r²SCAN+rVV10 run on Ba₂CeNpS₆ (P2₁/c) finished: Np 5f electron count per atom (filled states) = 3.9, occupied Np 5f band centre relative to the VBM = -0.75 eV, S 3p electron count per atom (filled states) = 4.8, occupied S 3p band centre relative to the VBM = -1.92 eV
DFT (r2SCAN) run on Ca₄Ag₂AuIn (R3̄m) finished: Ag 4d electron count per atom (filled states) = 9.9, occupied Ag 4d band center relative to the Fermi level = -4.82 eV, Au 5d electron count per atom (filled states) = 9.9, occupied Au 5d band center relative to the Fermi level = -4.67 eV, In 5s electron count per atom (filled states) = 1.6, occupied In 5s band center relative to the Fermi level = -5.15 eV
DFT (r2SCAN) run on SrAuZnGa₂ (I4̄m2) finished: Au 5d electron count per atom (filled states) = 9.6, occupied Au 5d band center relative to the Fermi level = -4.95 eV, Zn 3d electron count per atom (filled states) = 10, occupied Zn 3d band center relative to the Fermi level = -7.45 eV, Ga 4s electron count per atom (filled states) = 1.4, occupied Ga 4s band center relative to the Fermi level = -6.42 eV
r²SCAN+U run on CuNiFe₄O₈ (C2/m) finished: O 2p electron count per atom (filled states) = 5.2, occupied O 2p band centre relative to the VBM = -3.57 eV
r²SCAN+rVV10 run on LaBiOTe₂ (P4/nmm) finished: Te 5p electron count per atom (filled states) = 4.4, occupied Te 5p band centre relative to the VBM = -1.75 eV
DFT (r2SCAN) run on LaFe₉Si₄ (I4/mcm) finished: La 5d electron count per atom (filled states) = 2.4, occupied La 5d band center relative to the Fermi level = -2.57 eV, La 4f electron count per atom (filled states) = 0.2, occupied La 4f band center relative to the Fermi level = -1.74 eV, Fe 3d electron count per atom (filled states) = 6.8, occupied Fe 3d band center relative to the Fermi level = -2.67 eV
r²SCAN+rVV10 run on TlEuI₃ (Cmcm) finished: Tl 6s electron count per atom (filled states) = 2.0, occupied Tl 6s band centre relative to the VBM = -6.16 eV, Tl 6p electron count per atom (filled states) = 0.9, Eu 5d electron count per atom (filled states) = 1.3, Eu 4f electron count per atom (filled states) = 7.0, occupied Eu 4f band centre relative to the VBM = -0.08 eV
DFT (r2SCAN) run on Co₃IrPt₄ (Pmma) finished: Co 3d electron count per atom (filled states) = 7.6, occupied Co 3d band center relative to the Fermi level = -2.92 eV, Ir 5d electron count per atom (filled states) = 8.0, occupied Ir 5d band center relative to the Fermi level = -3.52 eV, Pt 5d electron count per atom (filled states) = 9.0, occupied Pt 5d band center relative to the Fermi level = -3.95 eV
r²SCAN+U run on Sr4LaMn5O13 (P2/m) finished: La 5d electron count per atom (filled states) = 1.1, occupied La 5d band centre relative to the VBM = -3.40 eV, La 4f electron count per atom (filled states) = 0.2, occupied La 4f band centre relative to the VBM = -2.41 eV, Mn 3d electron count per atom (filled states) = 4.9, occupied Mn 3d band centre relative to the VBM = -3.88 eV
DFT (r2SCAN) run on LaNiRhGaSn (P4/nmm) finished: Rh 4d electron count per atom (filled states) = 8.4, occupied Rh 4d band center relative to the Fermi level = -2.43 eV, Ga 4s electron count per atom (filled states) = 1.2, occupied Ga 4s band center relative to the Fermi level = -6.32 eV, Ga 4p electron count per atom (filled states) = 2.2, occupied Ga 4p band center relative to the Fermi level = -2.67 eV
DFT (r2SCAN) run on Sr₂TiPd₃Sb₄ (P4̄m2) finished: Sb 5p electron count per atom (filled states) = 3.8, occupied Sb 5p band center relative to the Fermi level = -3.31 eV
DFT (r2SCAN) run on LaYGa₆ (P6̄m2) finished: La 5d electron count per atom (filled states) = 2.4, occupied La 5d band center relative to the Fermi level = -2.41 eV, La 4f electron count per atom (filled states) = 0.2, occupied La 4f band center relative to the Fermi level = -1.51 eV, Y 4d electron count per atom (filled states) = 2.1, occupied Y 4d band center relative to the Fermi level = -2.23 eV